Task: estimate the DFT (r2SCAN) result for Ni5Ag3 (Cmmm).
Answer: resistivity times mean free path along worst axis 10.4 ×10⁻¹⁶ Ω m² and spin polarisation of current 65 %

Task: estimate the DFT (r2SCAN) result for Ni14CoCr (No. 38).
Answer: resistivity times mean free path along worst axis 16.3 ×10⁻¹⁶ Ω m² and spin polarisation of current 14 %

Q: What does DFT (r2SCAN) give for ZrSc (No. 62)?
A: The resistivity times mean free path along worst axis is 26.5 ×10⁻¹⁶ Ω m².

Task: estimate the DFT (r2SCAN) result for Au6Zn8Ge (R-3).
Answer: resistivity times mean free path along worst axis 22.2 ×10⁻¹⁶ Ω m²

Q: What does DFT (r2SCAN) give for ordered Hf0.75Zr0.25Pt (No. 6)?
A: The resistivity times mean free path along worst axis is 21.8 ×10⁻¹⁶ Ω m².

Task: estimate the DFT (r2SCAN) result for In4LaSr (No. 44).
Answer: resistivity times mean free path along worst axis 35.2 ×10⁻¹⁶ Ω m²

Q: What does DFT (r2SCAN) give for Pd5Ge (No. 12)?
A: The resistivity times mean free path along worst axis is 14.2 ×10⁻¹⁶ Ω m².

Q: What does DFT (r2SCAN) give for SrGe (Pnma)?
A: The resistivity times mean free path along worst axis is 82.0 ×10⁻¹⁶ Ω m².

Task: estimate the DFT (r2SCAN) result for Pd3Ni2Co4 (No. 12).
Answer: resistivity times mean free path along worst axis 12.3 ×10⁻¹⁶ Ω m² and spin polarisation of current 62 %

Task: estimate the DFT (r2SCAN) result for Al12Pt7Y2 (No. 174).
Answer: resistivity times mean free path along worst axis 65.6 ×10⁻¹⁶ Ω m²

Q: What does DFT (r2SCAN) give for AuCu2Pt (No. 123)?
A: The resistivity times mean free path along worst axis is 11.9 ×10⁻¹⁶ Ω m².

Q: What does DFT (r2SCAN) give for GaAg4Sc5 (No. 123)?
A: The resistivity times mean free path along worst axis is 19.9 ×10⁻¹⁶ Ω m².

Q: What does DFT (r2SCAN) give for Ga2Zr5Si (No. 140)?
A: The resistivity times mean free path along worst axis is 25.1 ×10⁻¹⁶ Ω m² and the spin polarisation of current is 44 %.

Q: What does r²SCAN+U+rVV10 give for Fr2VI6 (R-3m)?
A: The resistivity times mean free path along worst axis is 47.4 ×10⁻¹⁶ Ω m² and the spin polarisation of current is 40 %.

Q: What does DFT (r2SCAN) give for Sn2AuMg6 (No. 71)?
A: The resistivity times mean free path along worst axis is 20.3 ×10⁻¹⁶ Ω m².

Task: estimate the DFT (r2SCAN) result for AuPdSe4 (No. 12).
Answer: resistivity times mean free path along worst axis 37.3 ×10⁻¹⁶ Ω m²